First-principles data

crystal  symmetry  method  result
YPtSi  Pnma, #62  DFT (r2SCAN)  states at the Fermi level per eV per atom of its element (Y 4d) 0.48; states at the Fermi level per eV per atom of its element (Pt 5d) 0.23; states at the Fermi level per eV per atom of its element (Si 3p) 0.36
Hf₂ZrPdCu₂Al₃  Amm2, #38  DFT (r2SCAN)  states at the Fermi level per eV per atom of its element (Hf 5d) 0.69; states at the Fermi level per eV per atom of its element (Zr 4d) 0.76; states at the Fermi level per eV per atom of its element (Pd 4d) 0.10; states at the Fermi level per eV per atom of its element (Cu 3d) 0.15; states at the Fermi level per eV per atom of its element (Al 3p) 0.20
Zr₂VFe₅B₂  P4/mbm, #127  DFT (r2SCAN)  states at the Fermi level per eV per atom of its element (Zr 4d) 0.35; states at the Fermi level per eV per atom of its element (V 3d) 0.56; states at the Fermi level per eV per atom of its element (Fe 3d) 1.06; states at the Fermi level per eV per atom of its element (B 2p) 0.15
Ni₇Al₁₂  P1̄, #2  DFT (r2SCAN)  states at the Fermi level per eV per atom of its element (Ni 3d) 0.26; states at the Fermi level per eV per atom of its element (Al 3p) 0.17
Fe₄GaGe₃  R3, #146  DFT (r2SCAN)  states at the Fermi level per eV per atom of its element (Fe 3d) 0.72; states at the Fermi level per eV per atom of its element (Ga 4s) 0.038; states at the Fermi level per eV per atom of its element (Ga 4p) 0.10; states at the Fermi level per eV per atom of its element (Ge 4s) 0.040; states at the Fermi level per eV per atom of its element (Ge 4p) 0.12
Ta₂FeIr₉  P4/mmm, #123  DFT (r2SCAN)  states at the Fermi level per eV per atom of its element (Ta 5d) 0.20; states at the Fermi level per eV per atom of its element (Fe 3d) 0.31; states at the Fermi level per eV per atom of its element (Ir 5d) 0.54
Ca₂Rh₄GaSn₃  P4̄m2, #115  DFT (r2SCAN)  states at the Fermi level per eV per atom of its element (Ca 3d) 0.32; states at the Fermi level per eV per atom of its element (Rh 4d) 0.45; states at the Fermi level per eV per atom of its element (Ga 4s) 0.065; states at the Fermi level per eV per atom of its element (Ga 4p) 0.48; states at the Fermi level per eV per atom of its element (Sn 5s) 0.053; states at the Fermi level per eV per atom of its element (Sn 5p) 0.39
TaRuIrGa  I4̄m2, #119  DFT (r2SCAN)  states at the Fermi level per eV per atom of its element (Ta 5d) 0.23; states at the Fermi level per eV per atom of its element (Ru 4d) 0.33; states at the Fermi level per eV per atom of its element (Ir 5d) 0.23; states at the Fermi level per eV per atom of its element (Ga 4s) 0.020; states at the Fermi level per eV per atom of its element (Ga 4p) 0.11
Ni7Pt3  C2/m  DFT (r2SCAN)  states at the Fermi level per eV per atom of its element (Ni 3d) 1.28; states at the Fermi level per eV per atom of its element (Pt 5d) 0.48
Ba₃Sr₂Ag₃  Cmcm, #63  DFT (r2SCAN)  states at the Fermi level per eV per atom of its element (Ba 5d) 0.95; states at the Fermi level per eV per atom of its element (Sr 4d) 0.71; states at the Fermi level per eV per atom of its element (Ag 4d) 0.027
Hf₆RhTe₂  P6̄2m, #189  DFT (r2SCAN)  states at the Fermi level per eV per atom of its element (Hf 5d) 0.63; states at the Fermi level per eV per atom of its element (Rh 4d) 0.23; states at the Fermi level per eV per atom of its element (Te 5s) 0.012; states at the Fermi level per eV per atom of its element (Te 5p) 0.039
Ba₂SnBiP  P2₁/m, #11  r²SCAN+rVV10  states at the Fermi level per eV per atom of its element (Ba 5d) 0.021; states at the Fermi level per eV per atom of its element (Sn 5s) 0.017; states at the Fermi level per eV per atom of its element (Sn 5p) 0.026; states at the Fermi level per eV per atom of its element (Bi 6s) 0.003; states at the Fermi level per eV per atom of its element (Bi 6p) 0.093; states at the Fermi level per eV per atom of its element (P 3p) 0.044